When zirconia with a crystalline HfScN2 overlayer, interfacial oxygen 7 nm⁻² is calculated with r2SCAN with HSE06 band edges (remark: a learned potential made the glass; doubtful), the p-SBH is 2.069 eV.
We ran r2SCAN+rVV10 on discandium carbide (0001)/germanium monosulfide (100) (remark: this method failed a lab check: work of separation) and found that its interfacial work of separation is 2.78 J m⁻².
When a cesium hexachloroplatinate (111)/hexagonal molybdenum ditelluride (0001) stack is calculated with r2SCAN+rVV10 with HSE06 band edges, the valence-band edge of the film above that of the substrate is -2.32 eV and the conduction-band edge of the film above that of the substrate is -0.37 eV.
When cubic hafnium oxide (111)/magnesium hydride (100) is calculated with r2SCAN+rVV10, the interfacial work of separation is 1.14 J m⁻², the closest atomic contact across the interface is 1.94 angstrom and the interface dipole Δ is -0.36 eV.
We ran r2SCAN+rVV10 on Ag2BaSnSe4(001)/zinc thiogallate (100) and found that its interfacial work of separation is 0.17 J m⁻², its closest atomic contact across the interface is 2.85 angstrom and its interface dipole Δ is 0.24 eV.
We ran r2SCAN+rVV10 on nickel disilicide (110)/lithium bromide (100) and found that its closest atomic contact across the interface is 3.18 angstrom and its interface dipole Δ is 0.34 eV.
When aluminum antimonide (110)/iridium triarsenide (110) is calculated with r2SCAN+rVV10, the interfacial work of separation is 1.69 J m⁻², the closest atomic contact across the interface is 2.50 angstrom and the interface dipole Δ is 0.24 eV.
When the Ta3B4–diamond(001) interface is calculated with r2SCAN with HSE06 band edges (remark: this method failed its lab check), the n-SBH is 4.38 eV and the p-SBH is 0.91 eV.
When hafnium oxide with a largely disordered NiTa overlayer, interfacial oxygen 7 nm⁻² is calculated with r²SCAN (remark: a learned potential made the glass; this method failed its lab check), the effective work function (EWF) is 4.235 eV.
We ran r²SCAN on alumina with a largely disordered AlCd overlayer, interfacial oxygen 2 nm⁻² (remark: a learned potential made the glass) and found that its Φm,vac (separated metal slab) is 4.775 eV and its unrelaxed work of separation is 2.330 J m⁻².
We ran r2SCAN+rVV10 on bilayer TiS2 (remark: this method failed a lab check: work of separation) and found that its work of adhesion is 0.323 J m⁻².
We ran r2SCAN+rVV10 with HSE06 band edges on I4/mmm MoSi2(101) on R-3m CaCN2(01-12) (remark: this method failed a lab check: a barrier's change between two metals on one substrate) and found that its n-SBH is 2.13 eV and its p-SBH is 2.73 eV.
When Co2FeAl(111)/thallium(III) fluoride (101) is calculated with r2SCAN+rVV10, the closest atomic contact across the interface is 1.66 angstrom and the interface dipole Δ is -2.56 eV.
We ran r²SCAN on a Hf0.9Si0.1O2 gate dielectric on indium phosphide (remark: a learned potential made the glass; this method failed its lab check) and found that its gate dielectric density is 8.129 g/cm^3 and its electronic contribution to the insulator's dielectric constant is 3.819.
When P4/mmm K2PdCl4(100) on R-3m Bi2Se3(0001) is calculated with r2SCAN+rVV10, the interfacial work of separation is 0.17 J m⁻², the closest atomic contact across the interface is 3.40 angstrom and the interface dipole Δ is -0.61 eV.
We ran r2SCAN+rVV10 on tantalum monoboride (001)/In5Cl9(10-11) and found that its closest atomic contact across the interface is 2.42 angstrom and its interface dipole Δ is -0.93 eV.